Calculated properties

crystal & system & theory & remark & result \\
\hline
CH$_{3}$CH$_{2}$CH$_{2}$CH$_{2}$(ads) on Rh(111) & - & r²SCAN+rVV10//rev-vdW-DF2 & the same calculation in rev-vdW-DF2 missed its lab check; the slab's lower magnetic state isn't used & E$_{form}$ using CH$_{4}$ gas and H$_{2}$ gas as references 2.06 eV \\
Me-amd adsorbed on Si-terminated MnP-type RhSi(011) (axes b < a < c) & Me-amd: N,N'-dimethylacetamidinate & RPBE//rev-vdW-DF2 & the same calculation in rev-vdW-DF2 missed its lab check & E$_{f}$ [CH$_{4}$(g)/NH$_{3}$(g)/H$_{2}$(g) reference] 4.40 eV \\